* Zn4CdMgSe6 in No. 156: GLLB-SC effective mass of electrons 0.13 m_e
* Ru3Ti5 in No. 123, biaxially strained by +1.6% in the (100) plane: r²SCAN volume 15 Å³ per atom
* Al2ZrN in No. 65: HSE03 density of states N(E) averaged over approximately E_F ± 0.2 eV 0.364 states/eV per atom
* B2 rhodium aluminide, biaxially strained by +1.5% in the (001) plane: mBEEF volume 13 Å³ per atom
* Rb2Sb2OSe3 in P1: MACE-MPA-0 (machine-learned potential) min. optical phonon freq. at Γ (imag. as negative) 29.34 cm-1
* Co2ZrP2 in No. 139: HSE net magnetization 0.3 μB/atom
* SrFeBi2O6 in R3, +2% uniaxial strain along [0001]: MS1 maximum local spin moment 4.046 μB
* CdBi2O4 in C2/m: HISS calculated minimum direct band gap 3.545 eV, hole effective mass (harmonic mean over directions) 0.931 m_e